First-principles data

Calculations on a surface O atom (bonded to 3 Al, and to O of the adsorbate; 0.2 Å below the adsorbate-free surface's top heavy atom) beside adsorbed atomic O on pristine (0001) facet of α-phase Al₂O₃ (adsorbed at a surface density of 0.73 × 10¹⁴ per cm²) with r2SCAN+rVV10 yield a shortest O–Al bond length of 1.81 Å, a max. O-Al bond distance of 1.96 Å and an O–O(adsorbate) bond length of 1.53 Å.